DFT (PBEsol) predicts that the Ti-Ag-Ni-Al compound Ti2AgNiAl2 [P-6m2, no. 187] has a density of states within about 0.2 eV of the Fermi level of 0.901 states/eV per atom, a shear modulus (Hill average) of 56.73 GPa, a Young's modulus (Hill average) of 149.1 GPa, an elastic constant C11 of 246.2 GPa, an elastic constant C12 of 105.3 GPa and an elastic constant C13 of 86.90 GPa.
LAK gives strontium calcium gold nitride (SrCa2AuN) [P4/mmm, no. 123] a formation energy of -0.77 eV/atom.
r2SCAN meta-GGA gives Al3P2Bi [P-4m2, no. 115] a hole mass (harmonic mean over directions) of 0.313 m_e.
r2SCAN meta-GGA gives 2-MnP4 [P-1] a lowest optical phonon at the zone centre (negative if imaginary) of 173.1 cm⁻¹.